Simulation summary

V2Te (P4/nmm) was studied in PET-OMAD-S (machine-learned potential) (remark: doubtful: it includes the strain energy of another functional's geometry), where its heat of formation equals -0.15 eV per atom.

RbK2TeH (P4/mmm) was studied in r²SCAN, where its heat of formation equals -0.85 eV per atom.

Within GGA-PBEsol, Cs5AuCl4 (I4/mmm) is found to have a heat of formation of -1.64 eV per atom.

BaSrMg4Cu4 (Cmmm) was studied in r²SCAN, where its heat of formation equals -0.02 eV per atom.

Within r2SCAN+rVV10+SOC, Al$_4$NP$_2$As (No. 25) is found to have a heat of formation of -0.71 eV per atom.

Sc$_2$AlO (scandium aluminum oxide) (No. 194) was studied in HSE, where its heat of formation equals -1.72 eV per atom.

Within BEEF-vdW, CaO$_3$ (calcium oxide) (No. 41) is found to have a heat of formation of -1.51 eV per atom.

Within r2SCAN+D3(BJ)-ATM, Mg$_3$Zn$_5$Ge$_4$ (magnesium zinc germanide) (No. 215) is found to have a heat of formation of -0.09 eV per atom.

Within GGA-PBEsol, NaScTe$_2$ (sodium scandium telluride) (No. 164) is found to have a heat of formation of -1.18 eV per atom.

ZnAlAsS (No. 160) was studied in MACE-MPA-0 (machine-learned potential), where its heat of formation equals -0.67 eV per atom.

NbZr4TiN6 (P4mm) was studied in HSE (remark: doubtful: it includes the strain energy of another functional's geometry), where its heat of formation equals -1.68 eV per atom.

Ti3MoRu2 (Cmmm) was studied in r²SCAN, where its heat of formation equals -0.58 eV per atom.

Within vdW-DF3-opt2, In$_3$GaAlP$_5$ (indium gallium aluminum phosphide) (No. 160) is found to have a heat of formation of -0.29 eV per atom.

Within HSE, Ca$_2$ZnAl intermetallic (No. 63) is found to have a heat of formation of -0.21 eV per atom.

Hf$_2$MoAu intermetallic (No. 225) was studied in MS2, where its heat of formation equals -0.31 eV per atom.

Within HSE, HfRuCoAl intermetallic (No. 216) (remark: doubtful: it includes the strain energy of another functional's geometry) is found to have a heat of formation of -0.77 eV per atom.